Computed values

Task: estimate the r2SCAN meta-GGA result for the Rh₂ZnB(110) surface (No. 63) (d_slab = 11.2 Å).
Answer: work function 4.2 eV

Q: What does HSE06 hybrid DFT give for the CoPd₃(110) surface (No. 123) (d_slab = 3.8 Å)?
A: The work function is 4.8 eV.

Q: What does r2SCAN meta-GGA give for the ordered Ta₀.₁Nb₀.₉(110) surface (No. 123) (d_slab = 4.6 Å)?
A: The work function is 4.5 eV.

Q: What does rev-vdW-DF2 give for the Sr₂Bi₂O₂Se₃(010) surface (No. 12) (d_slab = 6.1 Å)?
A: The work function is 3.8 eV.

Q: What does rVV10 give for the CaMnIrGe₂(100) surface (No. 119) (d_slab = 4.0 Å)?
A: The work function is 3.8 eV.

Task: estimate the r2SCAN meta-GGA result for the (010) surface of SrCaPdGa (Amm2) (10.9 Å film).
Answer: work function 3.0 eV

Task: estimate the HSE06 hybrid DFT result for the Y₄CS₃(100) surface (No. 139) (d_slab = 13.4 Å).
Answer: work function 2.2 eV

Task: estimate the HLE17 result for the (100) surface of Sr2Pd4P3 (I-4m2) (4.2 Å film).
Answer: work function 4.2 eV

Q: What does HSE06 hybrid DFT give for the Co₂GaGe₂(0001) surface (No. 164) (d_slab = 4.7 Å)?
A: The work function is 5.0 eV.

Q: What does r2SCAN meta-GGA give for a (110) thin film of TiRu₂Si (about 15 Å thick, with tin in place of the outermost silicon)?
A: The work function is 4.3 eV.

Task: estimate the HSE12 result for a (11-20) film of LaY4Al2 (about 8 Å thick (on the ordered crystal's own axes)).
Answer: work function 3.4 eV

Q: What does r2SCAN meta-GGA give for the Ag₂Cu₃(110) surface (No. 129) (d_slab = 8.1 Å)?
A: The work function is 4.5 eV.

Task: estimate the DFT (PBEsol) result for the (101) surface of HfV2Ga4 (I4/mmm) (4.0 Å film).
Answer: work function 4.6 eV

Q: What does DFT (PBEsol) give for the (110) surface of Mn2CoZn (P4mm) (6.0 Å film)?
A: The work function is 4.8 eV.

Q: What does DFT (PBEsol) give for the SrMg₄Ga₂(100) surface (No. 65) (d_slab = 11.3 Å)?
A: The work function is 3.7 eV.

Task: estimate the HSE06 hybrid DFT result for the (110) surface of Mg4Cu5Zn (P4/mmm) (8.7 Å film).
Answer: work function 3.9 eV